We ran LAK on r2SCAN geometries on an O atom (bonded to 2 In and 2 Zn; 3.13 Å from the defect) at an O vacancy holding one H (charge -1; as H on metal; the missing O was bonded to 2 In, 1 Ga and 1 Zn; nearest metals Zn at 1.7 Å, Ga at 1.7 Å, In at 2.0 Å, In at 2.3 Å and Zn at 3.2 Å) in a-InGaZnO₄ model prepared by cooling at 3 K/ps (remark: such values missed their lab check; a learned potential made the glass; it may ionize in a larger cell; metals trap two of the electrons, and in HSE06 such forms are almost never as stable as charge +1) and found that its C_Q(¹⁷O) is -2.33 MHz. When the gas-phase reaction CH3F → CH3 + F is calculated with ωB97M(2)//PBE0-D3(BJ) (remark: not checked against measurements), the reaction enthalpy Δ_rH at T = 298 K is 459.5 kJ/mol. When Si2H6 adsorbed on Mo(110) precovered with 2.9 (CH3)3CN per nm² (1.75 nm² cell) is calculated with r2SCAN+rVV10//rev-vdW-DF2 (remark: the same calculation in rev-vdW-DF2 missed its lab check on clean surfaces; it may split as it lands), the ΔE_ads (negative for stable adsorption) is -0.30 eV. When an F atom (bonded to Ta; F-Ta 1.88 Å) of intact adsorbed TaF5 on bare RuAl(110) surface (adsorbed at an areal density of 1.00/nm²) is calculated with r2SCAN on r2SCAN+rVV10 geometries, the ground-state Bader charge of F is -0.62 e. When the vacancy–oxygen complex (Va_{F}–O_{F}) in alpha-calcium fluoride (at the lowest point of the migration energy curve) is calculated with HSE06 (remark: not checked against measurements), the minimum principal component of the elastic dipole tensor for q = 0 (positive = expansive) is -0.1 eV, the intermediate eigenvalue of the elastic dipole tensor in charge state 0 (positive for lattice expansion) is 0.9 eV and the highest principal component of the elastic dipole tensor, P_max (charge state 0, positive for expansion of the host) is 1.1 eV. When a parallel bilayer of PtSe2 on ZrS2 in AbC CaB stacking (stacking order: bottom → top, anions: uppercase, in-plane lattices: strained to match) is calculated with rev-vdW-DF2 (remark: not checked against measurements), the out-of-plane potential difference (top minus bottom, in vacuum) is 173.1 mV. When gaseous AlCl2(OiPr) (name: dichloro(isopropoxo)aluminium) is calculated with ωB97M-V without VV10//ωB97X-D3(BJ) (remark: not checked against measurements), the orientationally averaged static electronic polarizability is 13.5 Å³. When a single gas-phase pair of neutral Li atoms (lowest electronic state found, head-on collision, vs. center-of-mass energy) is calculated with scalar-relativistic MP2 (remark: not checked against measurements; less sure, as one determinant describes the pair poorly), the distance of closest approach r_0 at E = 3 eV is 1.329 Å and the distance of closest approach r_0 at E = 10 eV is 0.857 Å. We ran optB88-vdW//rev-vdW-DF2 on the surface reaction CH₂_ads → CH_ads + H_ads on Ir(111) with 5.8 × 10¹⁴ cm⁻² of preadsorbed I (1.03 nm² surface supercell) (remark: the same calculation in rev-vdW-DF2 missed its lab check on clean surfaces' barriers; an adsorbed state may be short-lived; the saddle is mainly another motion than the bond's breaking) and found that its E_a from the adsorbed reactant is 0.17 eV. When the post-reactive complex for HfCl₄ + Zn(C₂H₅)₂ → Hf(C₂H₅)Cl₃ + Zn(C₂H₅)Cl (ligand exchange, gas phase) (singlet state) is calculated with ωB97X-D3(BJ), the zinc–chlorine distance for the bond that the reaction forms is 2.29 Å and the Mayer bond order of the Zn–Cl bond formed in the reaction is 0.58. We ran RPBE on rescaled r2SCAN geometries on a freestanding 0.23 nm thick membrane with (110) surface orientation, made of niobium (space group Im3̄m) (1 ML, T = 300 K, I ∥ [11̄1̄]) (remark: not checked against measurements) and found that its conductance per unit width in the ballistic limit is 7.42 G₀/nm, its ballistic conductance per unit area is 2.43 ×10¹⁵ S/m², its Sharvin conductance per unit area relative to the bulk value is 1.32 and its fraction of bulk conductivity at the same constant scattering time is 1.41. When an M-phase (P21/c) Hf₀.₅Zr₀.₅O₂ (1̄11) film with 6 layers of metal ions and vacuum on both sides (Hf and Zr in alternate planes, bare, doped with 2 N for O and 1 O vacancy per 44 Å² cell, dopants in the second cation layer) is calculated with LDA on r2SCAN+rVV10 geometries (remark: not checked against measurements; includes a move of the O vacancy to the surface), the nitrogen incorporation energy with uptake of NH₃ and release of H₂O is 2.655 eV per N and the doping-induced change in the vacuum level difference (dopant-side surface minus opposite surface) is -0.51 eV.